Formula, Symmetry, System, Functional, Result
Co2Si3, P-3m1, -, HSE06, mean atomic volume 11.4 Å³/atom
SrO3, Aea2, sheared by +1.5% between the [100] and [010] axes, r2SCAN, ⟨d_NN⟩ 1.716 angstrom; min. O–1NN distance 1.450 angstrom; distance from oxygen to the furthest atom in its first coordination sphere 1.450 angstrom
Cs2NaIrCl6, Fm-3m, uniaxial strain ε = +1.6% along [110], r2SCAN, calculated density 4.168 g cm⁻³; ⟨d_NN⟩ 2.663 angstrom; min. Cs–1NN distance 3.636 angstrom; distance from cesium to the furthest atom in its first coordination sphere 3.710 angstrom; average Poisson strain -0.407 %
Ti6C, Cmmm, -, PBEsol, calculated energy gap 0.00 eV